Calculated properties

| Formula | Case | Method | Atomic spin population (Voronoi partitioning) [electrons] |
|---|---|---|---|
| 4H-SiC | vanadium substitutional on Si complexed with a Si-on-C antisite defect, 4H polytype, charge -1, spin 1, on the quasi-cubic site of C and the quasi-cubic site of Si, about C3v symmetry, nucleus: Si with 4 C at 1.84 to 1.89 Å, 3.18 Å from the atom with the most spin, mean of 6 alike | PBEsol on HSE06 geometries | 0.010 |